Computed values

compound  symmetry  method  magnetization M [μB/atom]
Mg-Ti-Pt compound MgTiPt2  Fm-3m  GGA-PBEsol  0.00
BiSc4Te3 (bismuth scandium telluride)  I4/mmm  r2SCAN+rVV10  0.00
GeSi7  P63mc  r2SCAN+rVV10  0.00
AlAsS4  P21/c  HSE06+D3  0.00
Si40C39  I-4  HSE06 hybrid DFT  0.00
CsTlBr4 (cesium tetrabromothallate(III))  P21/c  r2SCAN+rVV10  0.00
Mg-Pt-Sn compound MgPt2Sn3  P42/mcm  r2SCAN meta-GGA  0.00
Ni-Zn-Ga compound Ni3ZnGa2  P6/mmm  r2SCAN meta-GGA  0.00